Calculated properties

formula  symmetry  system  theory  remark  result
intermetallic BaCa2Sn  Cmcm  (001) plane strained biaxially by +1.6%  r2SCAN+D3(BJ)-ATM+SOC  -  density of states within about 0.2 eV of the Fermi level 0.299 states/eV per atom; energy relative to the unstrained cell 2.514 meV/atom; mean in-plane stress, positive in tension 0.490 GPa
WV2S4Se2  P-6m2  at the lattice parameters of WTa2S4Se2  mBEEF  -  density of states within about 0.2 eV of the Fermi level 0.155 states/eV per atom; spin polarisation near the Fermi level 55.73 %; largest spin moment on one atom 1.270 μB
intermetallic Ta2Rh3  I4/mmm  -  DFT (PBEsol)  -  density of states within about 0.2 eV of the Fermi level 0.645 states/eV per atom
SnZn4Se5  I4/mmm  -  DFT (PBEsol)  -  density of states within about 0.2 eV of the Fermi level 0.206 states/eV per atom
intermetallic Pd7Hg  Fm-3m  -  DFT-LDA  doubtful  density of states within about 0.2 eV of the Fermi level 1.663 states/eV per atom
zinc nickel nitride (ZnNiN)  P4/mmm  at the lattice parameters of MgNiN  DFT-LDA  doubtful: the average over energy may be far from the value at the Fermi level itself, and can even change the other way  density of states within about 0.2 eV of the Fermi level 0.740 states/eV per atom
niobium molybdenum sulfide (NbMoS4)  P2/m  -  HSE06+D3(BJ)  -  density of states within about 0.2 eV of the Fermi level 0.343 states/eV per atom
Si2CSn  Pmm2  under an applied pressure of 1.5 GPa  DFT (PBEsol)  doubtful: the average over energy may be far from the value at the Fermi level itself, and can even change the other way  density of states within about 0.2 eV of the Fermi level 0.406 states/eV per atom
rhodium palladium arsenide (RhPdAs)  P4/nmm  uniaxial [100] strain of +1.6%  HSE06 hybrid DFT  -  density of states within about 0.2 eV of the Fermi level 0.129 states/eV per atom; energy relative to the unstrained cell 1.802 meV/atom; uniaxial stress, positive in tension 2.333 GPa
intermetallic BaPb5  P6/mmm  at the lattice parameters of BaSn5  mBEEF  doubtful  density of states within about 0.2 eV of the Fermi level 0.429 states/eV per atom
Re3Fe3Ga2  Pmmm  -  DFT (PBEsol)  -  density of states within about 0.2 eV of the Fermi level 0.982 states/eV per atom; spin polarisation near the Fermi level -16.24 %; largest spin moment on one atom 2.304 μB
intermetallic Gd3Pt2AuIn3  P-62m  -  DFT-LDA  -  density of states within about 0.2 eV of the Fermi level 0.619 states/eV per atom; spin polarisation near the Fermi level -9.34 %; largest spin moment on one atom 6.925 μB